With HISS, we obtain for O interstitial in amorphous In-Ga-Zn-O (In:Ga:Zn = 3:1:2) (Fermi level at the CBM, chemical potential set by ½O2, site forming a peroxide-type O–O dimer in the 0 charge state, one atom with bond lengths of 2.16 Å to Zn and 2.21 and 2.40 Å to In, the other 2.12 and 2.25 Å to In) (remark: a learned potential made the glass; not checked against measurements, and a related check on crystals missed; one site in one model; includes a lasting rearrangement of the glass) a ΔE_f (charge -2) of -2.13 eV.
With PBE0-D3(BJ)//ωB97X-D3(BJ), we obtain for the appearance of I⁺ from gaseous TeI2 under electron impact (co-products: TeI + 2 e⁻) (remark: not checked against measurements) a thermodynamic threshold energy at 0 K of 11.94 eV.
Calculations on gaseous SnCp (name: (cyclopentadienyl)tin) with ωB97X-D3(BJ) yield a Hirshfeld partial charge on tin of 0.20 e, a Hirshfeld fragment charge of Cp of -0.20 e, a Hirshfeld spin on Sn of 0.84 and a Hirshfeld spin density on the cyclopentadienyl ligand of 0.16.
With harmonic transition-state theory on r2SCAN+rVV10//rev-vdW-DF2, we obtain for the breakup of surface-bound HfHN into an adsorbed HfN fragment and one hydrogen adatom on the hafnium/nitrogen-terminated (100) face of HfN (remark: the same calculation in rev-vdW-DF2 missed its lab check on barriers; the program warned about an electronic state) a log10(k_f/s⁻¹) at 200 °C of 4.1, a log10(k_f/s⁻¹) at 300 °C of 5.7, a log10(k_f/s⁻¹) at 400 °C of 6.8 and a log10 k_b (s⁻¹ per site, unit coverages) at 300 °C of 9.8.
With RPBE, we obtain for Pd_6/β-Mo2N(001) (bare surface) (best structure from the search, no reaction with the substrate) (remark: the same calculation in r2SCAN+rVV10 missed its lab check; this method wrongly makes the bulk metal magnetic) an E/atom above the bulk metal of -0.07 eV.
With harmonic transition-state theory on r2SCAN+rVV10//rev-vdW-DF2, we obtain for the elementary step SiClF2* → SiF2* + Cl* at the Co/Si-terminated (110) surface of CoSi2 (remark: the same calculation in rev-vdW-DF2 missed its lab check on barriers; the saddle has no imaginary mode on a rigid slab) a log10(k_f/s⁻¹) at 200 °C of 12.0, a log10(k_f/s⁻¹) at 300 °C of 12.1, a log10(k_f/s⁻¹) at 400 °C of 12.2 and a log10 k_b (s⁻¹ per site, unit coverages) at 300 °C of 11.6.
Calculations on octafluorocyclobutane adsorbed on β-Si3N4(0001) with 6.0 NH2 and 6.0 NH per nm² (associative (non-dissociative) adsorption at 0.67 nm⁻²) with ωB97M-V//r2SCAN+rVV10 (remark: not checked against measurements) yield an adsorption energy E_ads (negative = exothermic) of -0.40 eV.
Calculations on a regular Si-N bond near the interface of nitrided SiO2 on the polar faces of 4H-SiC (0.3 Å into the amorphous SiO2 from interface 1, the Si face, (0001), of 4H-SiC against nitrided SiO2, total charge 0, reaction: Si-N + H2 → Si-H + H-N) with r2SCAN+rVV10 (remark: one path at one site in one model; not checked against measurements) yield a reaction energy (negative = exothermic) of 0.77 eV.
Calculations on the reaction 12 Al3Ti(s) + [Al(N(CH3)2)3]2(g) → 6 AlN(s) + 12 TiC(s) + 32 Al(s) + 18 H2(g) with rev-vdW-DF2 (remark: this method missed its lab check, putting depositions too far uphill) yield a ΔE_el for the reaction of -12.85 eV, a Gibbs free energy of reaction at 200 °C and 1 bar partial pressure of each gas of -26.69 eV, a Gibbs free energy of reaction at 300 °C and 1 bar partial pressure of each gas of -28.69 eV and a Gibbs free energy of reaction at 400 °C and 1 bar partial pressure of each gas of -30.73 eV.
With r2SCAN+rVV10, we obtain for a neutral As atom on Si's site in 2×1 reconstruction of the clean Si(001) surface (surface cell area 2.36 nm²) a d_avg of the As–host bonds with As in atomic layer 6 of 2.42 angstrom and a mean length of the As atom's bonds to the host (in the ninth atomic layer) of 2.42 Å.
Calculations on ZrCl4 adsorbed on fluorinated monoclinic HfO2(001) with 7.6 bridging F per nm² (associative (non-dissociative) adsorption at 0.95 nm⁻²) with r2SCAN+rVV10 (remark: one of several forms of this termination; the surface is metastable, as it has a lower form) yield a min. d(Cl–Hf), adsorbate Cl to surface Hf of 2.62 angstrom, a min. d(Zr–F), adsorbate Zr to surface F of 2.51 angstrom, a min. d(Zr–O), adsorbate Zr to surface O of 2.08 angstrom and a maximum change in Zr–Cl bond length upon adsorption of 0.210 angstrom.
With r2SCAN+rVV10, we obtain for a C atom (bonded to H, 2 C and Y; one of 15 alike) of intact adsorbed YCp3 on SiO2(101) (α-cristobalite, single SiOH: 4.9 nm⁻²) (adsorbate coverage of 0.61 per nm²) a carbon–hydrogen bond length of 1.08 angstrom, a length of the C–C bond of 1.41 angstrom, a carbon–yttrium bond length of 2.73 angstrom and a height h above the top non-H atom of the adsorbate-free slab of 3.5 angstrom.